DFT results

Compound, Space group, Case, Method, Result
orthorhombic HgCd2S3, No. 36, "temperature: 300, bands: hse06, carriers: holes, doping: 19", perturbation theory (r2SCAN), electronic dielectric constant supplied to AMSET 6.3
YZrPt6, P4/mmm, -, DFT-r2SCAN, E_form -1.11 eV atom⁻¹
Ba3CrSe5, P63/mcm, -, r2SCAN+U, calculated bandgap 0.27 eV
triclinic Li3Ti2V3O10, No. 1, temperature: 300, Boltzmann equation in r2SCAN+U, "mean relative phonon linewidth at 300 K (BTE, r2SCAN+U) 8.08 %"
orthorhombic MgGeN2, Pna21, (120) surface, r2SCAN+rVV10, surface energy per unit area 2.13 J m-2
monoclinic Cu2NiO2, No. 15, -, DFT-r2SCAN, average volume per atom 12.4 Å3/atom
rhombohedral ordered MgSe0.75S0.25, No. 160, -, r2SCAN+rVV10, min ω_opt(Γ) 44 cm⁻¹; top of the phonon spectrum at Γ with the LO–TO correction applied 396 cm⁻¹; average frequency ω_avg of the polar lattice vibrations 292 cm⁻¹
orthorhombic Zr3SiC, No. 63, -, DFT-r2SCAN, avg. imaginary dielectric constant from band-to-band transitions (800–2500 nm) 20.5; ⟨σ_abs⟩/V over the 700–1350 nm band for a small sphere in H₂O 6.98 μm² per μm³; ⟨σ_abs⟩/V over the 400–700 nm band for a small sphere in H₂O 14.4 μm² per μm³
Ba3Mo2O9, R-3c, "temperature: 900, bands: hse06, carriers: electrons, doping: 19", phonons at Γ and the response to a field (r2SCAN), total (electronic + ionic) dielectric constant passed to AMSET 17.7; effective POP energy 42 meV
cubic Ba2ZnTeO6, No. 225, "gap: own, wavelength: 532, pitch: 239, height: 266", "r2SCAN, with independent particles", film n at 532 nm 2.24; k_film(532 nm) 0.13
tetragonal ordered CaHg0.5Zn0.5S2 (110), No. 82, -, DFT-r2SCAN, surface energy per unit area 0.56 J m-2
rhombohedral Ba3Sc4O9, No. 166, -, an optimally tuned hybrid (PBE-based), tuned short-range Hartree–Fock exchange fraction 24.5 %; second central moment of the Wannier function used in the tuning procedure 1.77 Å²